attack by H2O2, with retention of its O–O bond, that ruptures the In–O bond of an In(OH)F(H2O)-OIn(OH)2(H2O) cluster representing In2O3 in aqueous medium (pathway other than the lowest located, new ligand first coordinates at the metal center, 3 additional waters treated explicitly, 1 molar etchant) was studied in ωB97M-V/SMD//B3LYP-D4 (remark: this method missed its lab check; the metal has fewer neighbors than in many solids, so may react far more easily than its film; the metal may hold too few waters; ωB97M-V's barriers on metals are below measured ones; forms with a further bridge, which can be much lower, were left out), where its effective activation Gibbs energy at 25 °C (maximum rise above the lowest preceding minimum, reactants included) equals 49.4 kJ mol⁻¹.
Sn on Ge's site next to interstitial F in zinc-blende SiGe [F-43m] (an ordered alloy, charge +1, C1 but nearly Cs symmetry, local vibrational mode: the highest of 5 found about its light atoms, mainly a stretch of Si-F) was studied in HSE06 at r²SCAN's lattice (remark: the defect has a further local mode, which wasn't calculated), where its harmonic mode frequency ω (64-site supercell, Brillouin zone sampled at one point) equals 704 cm-1.
Within r²SCAN+rVV10, the etch step F2(g) → F (on the site's neighbour Si) + F (on the site's neighbour Si), with the surface's Si-Si and As-Si parted (the first reaction of F2 near the Si-Si back bond of (*Si)2(*SiH)SiH; doped with As; As in place of a subsurface Si, two bonds from the site) on Si(100)-(2×1), with one H on each dimer atom (1.18 nm² cell) (remark: for very heavy doping, and the dopant's effect is uncertain by about 0.1 eV) is found to have a Δμz per cell (surface with adsorbed products − initial surface, z pointing out of the surface) of -0.32 e Å.
A Ga atom (bonded to 4 O; 3.60 Å from the defect) at interstitial H (charge -1; as a hydroxyl; nearest metals Zn at 2.4 Å, Zn at 2.5 Å, Ga at 2.6 Å, Ga at 2.8 Å and Zn at 3.0 Å) in amorphous Ga-Zn oxide (Ga:Zn = 1:1) was studied in r²SCAN (remark: not checked against measurements; a learned potential made the glass; metals trap two of the electrons; includes a lasting rearrangement of the glass; without the cell's charged background, about 0.2 eV higher per unit of positive charge; with the core hole its sign may differ), where its initial-state Ga 1s core-level binding energy shift relative to the Ga average in the defect-free film equals 0.06 eV and its initial-state chemical shift of the Ga 1s XPS binding energy from the same atom's defect-free value equals -0.09 eV.